First-principles data

| formula | system | functional | remark | log10(k/s⁻¹) from the adsorbed state at 250 °C |
|---|---|---|---|---|
| pristine Ru(0001) | reaction Mo(NMe2)4 → Mo(NMe2)3* + NMe2* (Mo(NMe2)4 = tetrakis(dimethylamido)molybdenum), 1.01 nm² slab cell, gas phase at 10 Pa | transition-state theory on optB88-vdW//r²SCAN+rVV10 | r2SCAN+rVV10 missed its lab check on sticking probabilities; a structure isn't fully relaxed; crowded by its periodic images; the path was followed in a higher electronic state; with estimated vibrations | 10.3 |